When one V atom on free-standing monolayer 1H-MoS2 with Re in place of one Mo is calculated with HSE06+rVV10 on r²SCAN+rVV10 geometries (remark: not checked against measurements; assumes that the spin changes freely; a lower state that displaces an atom of the sheet isn't counted), the barrier to pass through the sheet from its deepest site is 1.43 eV.
We ran r²SCAN+rVV10 on rev-vdW-DF2 geometries on Na adatom on a free-standing 1H-TaS₂ monolayer with a V_S2 column vacancy (top and bottom S of the same column missing) (remark: not checked against measurements; noisy, as this method makes the sheet falsely magnetic) and found that its barrier to pass through the sheet from its deepest site is 3.43 eV.